Simulation summary

r2SCAN predicts that the tetragonal NaZn9Ga2(301) surface (#141) has a surface formation energy of 0.8 J/m2.
r2SCAN gives the cubic NbCoPb(111) surface (#216) (without spin polarization) (remark: may be polar) a surface formation energy of 1.9 J/m2.
r2SCAN+U gives the trirutile-type nickel(II) antimonate(210) surface (remark: may be polar) a surface formation energy of 1.6 J/m2.
r2SCAN predicts that the orthorhombic PtSi2(101) surface (#58) has a surface formation energy of 0.9 J/m2.